| formula | symmetry | theory | average volume per atom [Å^3/atom] |
|---|---|---|---|
| PdPtAuIn | F-43m | r²SCAN | 16.8 |
| CsRbSiSeS2 | C2/m | r2SCAN+rVV10 | 32.2 |
| C19H15N3O3 | P-1 | r2SCAN+rVV10 | 9.3 |
| Fe2Ni8Cu | C2/m | r²SCAN | 10.8 |
| Na3MnRh3O8 | R-3m | r2SCAN+U | 11.2 |
| Y4BiSb3 | Pm-3m | r2SCAN+rVV10 | 29.9 |
| Y4UAs5 | I4/m | r²SCAN | 24.9 |
| Ta5Ga2As | Fmmm | r²SCAN | 16.5 |
| Sc3CoRh2 | P-3m1 | r²SCAN | 16.3 |
| Mg8Ru | I4/mmm | r²SCAN | 20.2 |
| Bi3AsO7 | C222_1 | r²SCAN | 13.9 |
| CaCu2Al5 | Immm | r²SCAN | 17.1 |
| AgZn3Al | Cm | r²SCAN | 15.2 |
| Rb2Ni2PoO6 | C2/m | r2SCAN+U | 15.1 |
| WNi6Ag | P4/mmm | r²SCAN | 11.8 |
| Pd2In | C2/m | r²SCAN | 16.5 |